Computed values

## Ru(0001) (bare) versus SiOCH, represented by methylated amorphous SiO2 with 2.8 Si–CH3 and 1.4 OH per nm², initial uptake of (1-ethyl-1,4-cyclohexadiene)(ethylbenzene)ruthenium after the inhibitor trimethoxy(propyl)silane (100 Pa; a full layer wherever it stays), precursor partial pressure 10 Pa
transition-state theory on r2SCAN+rVV10 (no better than guessing on published processes) results
remark: this method missed its lab check on sticking probabilities; first steps on ideal surfaces, not a film's selectivity; one patch of a glass that a learned potential made; the limits are for a further step that takes 1 s or no time; the slab may have a lower form; this approach missed its lab check on selectivity; uptake on Ru(0001) is rough; uptake on SiOCH may be too low
lower bound on the uptake rate on Ru(0001) relative to that on SiOCH at 150 °C, as log10: -14.5
lower bound on the uptake rate on Ru(0001) relative to that on SiOCH at 250 °C, as log10: -11.3
lower bound on the uptake rate on Ru(0001) relative to that on SiOCH at 350 °C, as log10: -10.3
upper end of the range of log10(rate on Ru(0001) / rate on SiOCH) for uptake at 150 °C: -12.5
upper end of the range of log10(rate on Ru(0001) / rate on SiOCH) for uptake at 250 °C: -7.2
upper end of the range of log10(rate on Ru(0001) / rate on SiOCH) for uptake at 350 °C: -4.4